* clean Nb(110) single-crystal surface, ordered monolayer of the thiol C6H6S (R-SH → RS* + ½ H2, R = phenyl), coverage 3.72 molecules nm⁻², 2 per surface cell: BEEF-vdW on rev-vdW-DF2 geometries (remark: this kind of calculation missed its lab check; such changes were mostly too negative; a ring has leant over, and binds through its carbons) work function difference (coated minus uncoated) -1.45 eV
* adsorbate-free GaN(10-10), ordered monolayer of the carboxylic acid C7HF5O2 (R-COOH → RCOO* + H*, R = pentafluorophenyl, H* on a surface anion), coverage 3.04 molecules nm⁻², 1 per surface cell: rev-vdW-DF2 (remark: this kind of calculation missed its lab check; such changes were mostly too negative) work function change upon coating (vacuum level shift, no band bending) -0.37 eV
* clean Rh(111) single-crystal surface, ordered monolayer of the sulfonic acid C6H6O3S (R-SO3H → RSO3* + ½ H2, R = phenyl), coverage 4.02 molecules nm⁻², 2 per surface cell: BEEF-vdW on rev-vdW-DF2 geometries (remark: this kind of calculation missed its lab check; such changes were mostly too negative) work function difference (coated minus uncoated) -2.44 eV
* bare Co(0001), ordered monolayer of the phosphonic acid C6H6F9O3P (R-PO(OH)2 → RPO3H* + ½ H2, R = 1H,1H,2H,2H-perfluorohexyl), 2.72 molecules per nm², 1 per cell: rev-vdW-DF2 (remark: this kind of calculation missed its lab check; such changes were mostly too negative) work function difference (coated minus uncoated) -1.13 eV
* Ge(100)-(2×1), with one H on each dimer atom, ordered monolayer of the alkene C13H24 (Ge-H* + R-CH=CH2 → Ge-CH2CH2R*, R = undec-10-enyl), 3.13 molecules per nm², 1 per cell: optB88-vdW on rev-vdW-DF2 geometries (remark: this kind of calculation missed its lab check; such changes were mostly too negative) work function change upon coating (vacuum level shift, no band bending) -0.53 eV
* bare Ta(110), ordered monolayer of the sulfonic acid C6H6O3S (R-SO3H → RSO3* + ½ H2, R = phenyl), 3.72 molecules per nm², 2 per cell: rev-vdW-DF2 (remark: this kind of calculation missed its lab check; such changes were mostly too negative; a ring has leant over, and binds through its carbons) work function difference (coated minus uncoated) -0.09 eV
* clean Al(111) single-crystal surface, ordered monolayer of the carboxylic acid C11H5F17O2 (R-COOH → RCOO* + ½ H2, R = 1H,1H,2H,2H-perfluorodecyl), coverage 2.9 molecules nm⁻², 1 per surface cell: BEEF-vdW on rev-vdW-DF2 geometries (remark: this kind of calculation missed its lab check; such changes were mostly too negative; a thicker slab binds a little more weakly) work function difference (coated minus uncoated) 0.37 eV
* bare RuAl(110), ordered monolayer of the thiol C11H24S (R-SH → RS* + ½ H2, R = undecyl), 3.99 molecules per nm², 1 per cell: rev-vdW-DF2 (remark: this kind of calculation missed its lab check; r2SCAN+rVV10's magnetism here may be an artefact; such changes were mostly too negative) work function difference (coated minus uncoated) -1.19 eV
* bare rutile TiO2(110), ordered monolayer of the alcohol C4H10O (R-OH → RO* + H*, R = butyl, H* on a surface anion), coverage 5.23 molecules nm⁻², 2 per surface cell: optB88-vdW on rev-vdW-DF2 geometries (remark: this kind of calculation missed its lab check; sensitive to the slab's thickness; such changes were mostly too negative; not every molecule is bonded to the surface; protons moved, so the layer isn't quite the equation's product) work function change upon coating (vacuum level shift, no band bending) -1.81 eV
* bare θ-TaN(0001), ending in Ta, ordered monolayer of the amine C10H6F17N (R-NH2 → RNH2*, R = 1H,1H,2H,2H-perfluorodecyl), coverage 3.84 molecules nm⁻², 2 per surface cell: rev-vdW-DF2 (remark: this kind of calculation missed its lab check; such changes were mostly too negative) work function difference (coated minus uncoated) -1.03 eV
* bare wurtzite ZnO(10-10), ordered monolayer of the carboxylic acid C12H24O2 (R-COOH → RCOO* + H*, R = undecyl, H* on a surface anion), 3.98 molecules per nm², 2 per cell: BEEF-vdW on rev-vdW-DF2 geometries (remark: this kind of calculation missed its lab check; such changes were mostly too negative) work function change upon coating (vacuum level shift, no band bending) -0.54 eV
* adsorbate-free RuO2(110), ordered monolayer of the phosphonic acid C6H7O3P (R-PO(OH)2 → RPO3H* + H*, R = phenyl, H* on a surface anion), coverage 5.1 molecules nm⁻², 2 per surface cell: optB88-vdW on rev-vdW-DF2 geometries (remark: this kind of calculation missed its lab check; r2SCAN+rVV10's magnetism here may be an artefact; such changes were mostly too negative; noisy by about 0.05 eV; not every molecule is bonded to the surface; protons moved, so the layer isn't quite the equation's product; without spin, though the layer may be magnetic) work function difference (coated minus uncoated) -1.20 eV